Al3Sc (space group Pm-3m), Al randomly substituted for Sc, concentration 23% on the scandium sublattice, 5.8 per 100 sites overall by r2SCAN on PBEsol geometries => density of states at the Fermi level 0.38 states/(eV atom)
MoP (space group P-6m2), free-standing 1.75 nm thick (0001) film, 11 atomic layers, both faces Mo-terminated, with 5.5 H atoms/nm² adsorbed in an ordered layer on the top face by r²SCAN => N(EF) per atom of the conductor 0.499 states/(eV atom)
Ta2N (space group P-3m1), Mo randomly substituted for Ta, concentration 5% on the tantalum sublattice, 3.0 per 100 sites overall by GGA-PBEsol => density of states at the Fermi level 0.40 states/(eV atom)
IrAl (space group Pm-3m), Cu randomly substituted for Al, concentration 6% on the aluminum sublattice, 2.8 per 100 sites overall by LDA on PBEsol geometries => density of states at the Fermi level 0.17 states/(eV atom)
CoAl (space group Pm-3m), free-standing 0.8 nm thick (110) film, 4 atomic layers, with 8.9 H atoms/nm² adsorbed in an ordered layer on the top face by RPBE on rescaled PBEsol geometries => N(EF) per atom of the conductor 0.747 states/(eV atom)
ZrN (space group Fm-3m), randomly placed O atoms on N sites, 2.9 per 100 lattice sites, or 6% of the N sites by GGA-PBEsol => density of states at the Fermi level 0.31 states/(eV atom)
Ta48Al12C40 (amorphous), melted and then quenched by GGA-PBEsol (remark: some light atoms bonded to each other; one sample is partly crystalline; a learned potential made the glass) => N(EF) 0.35 states/(eV atom)
MoSi2 (space group I4/mmm), suspended 0.46 nm diameter [100]-oriented nanowire, 4 atoms/cell, cell formula Mo2Si2 by RPBE on rescaled r2SCAN geometries (remark: functionals differ widely on its moments) => density of states at the Fermi level 0.686 states/(eV atom)
Ru (space group P6_3/mmc), unsupported (10-10) film with a thickness of 0.7 nm, made, 6-layer slab, Ru-terminated on both sides with an as-cut outer interlayer spacing of 0.78 Å, ordered H adlayer on the top surface at 8.7 atoms/nm² by PBEsol on rescaled r2SCAN geometries (remark: functionals differ widely on its moments) => N(EF) per atom of the conductor 1.25 states/(eV atom)
Al (space group Fm-3m), unsupported (111) film with a thickness of 1.84 nm, made, thickness of 8 atomic planes by PBEsol on rescaled r2SCAN geometries => density of states at the Fermi level 0.399 states/(eV atom)
Nb (space group Im-3m), suspended 0.79 nm diameter [100]-oriented nanowire, 9 atoms per unit cell by RPBE on rescaled r2SCAN geometries (remark: functionals differ widely on its moments) => density of states at the Fermi level 1.94 states/(eV atom)
PtSi (space group Pnma), random vacancies on the Si sublattice, concentration 12% on the silicon sublattice, 6.0 per 100 sites overall by LDA on PBEsol geometries (remark: the perfect host distorts too; a cell changed shape, which a film might not allow) => density of states at the Fermi level 0.25 states/(eV atom)
NiSi (space group Pnma), suspended 0.8 nm diameter [010]-oriented nanowire, 14 atoms/cell, cell formula Ni7Si7 by PBEsol on rescaled r2SCAN geometries (remark: partly reconstructed from the ideal cut; functionals differ widely on its moments; its moments gain little, and may vanish with more k-points) => density of states at the Fermi level 0.679 states/(eV atom)
NiAl (space group Pm-3m), unsupported (100) film with a thickness of 1.29 nm, made, thickness 9 atomic layers, two Al-terminated surfaces, plus an ordered top-side O adlayer, areal density 6.1 at./nm² by PBEsol on rescaled r2SCAN geometries => N(EF) per atom of the conductor 0.474 states/(eV atom)
Cu (space group Fm-3m), unsupported (110) film with a thickness of 0.88 nm, made, thickness of 7 atomic planes by PBEsol on rescaled r2SCAN geometries => density of states at the Fermi level 0.301 states/(eV atom)
Ag (space group Fm-3m), unsupported (111) film with a thickness of 1.9 nm, made, thickness of 8 atomic planes by RPBE on rescaled r2SCAN geometries => density of states at the Fermi level 0.291 states/(eV atom)
RuAl (space group Pm-3m), suspended 1.52 nm diameter [110]-oriented nanowire, 58 atoms/cell, cell formula Al29Ru29 by r²SCAN (remark: magnetic here, unlike the bulk, perhaps spuriously; functionals differ widely on its moments) => density of states at the Fermi level 0.635 states/(eV atom)
NiSi2 (space group Fm-3m), suspended 1.97 nm diameter [110]-oriented nanowire, 89 atoms/cell, cell formula Ni30Si59 by r²SCAN => density of states at the Fermi level 0.252 states/(eV atom)
W (space group Im-3m), H atoms dispersed at random in the lattice interstices, concentration of 6.0 per 100 host sites by LDA on PBEsol geometries => density of states at the Fermi level 0.52 states/(eV atom)
Rh (space group Fm-3m), randomly placed P atoms on Rh sites, 12.0 per 100 lattice sites by GGA-PBEsol (remark: many defects may have changed form on relaxing) => density of states at the Fermi level 1.2 states/(eV atom)
TiN (space group Fm-3m), random vacancies on the Ti sublattice, concentration 12% on the titanium sublattice, 5.8 per 100 sites overall by GGA-PBEsol => density of states at the Fermi level 0.30 states/(eV atom)
Mo3Al (space group Pm-3n), Al randomly substituted for Mo, concentration 4% on the molybdenum sublattice, 3.1 per 100 sites overall by LDA on PBEsol geometries => density of states at the Fermi level 0.45 states/(eV atom)
WSi2 (space group I4/mmm), suspended 0.8 nm diameter [100]-oriented nanowire, 12 atoms/cell, cell formula W4Si8 by PBEsol on rescaled r2SCAN geometries => density of states at the Fermi level 0.641 states/(eV atom)
ZrAl (space group Cmcm), randomly placed Zr vacancies, 6.2 per 100 lattice sites, or 12% of the Zr sites by GGA-PBEsol (remark: many defects may have changed form on relaxing) => density of states at the Fermi level 0.79 states/(eV atom)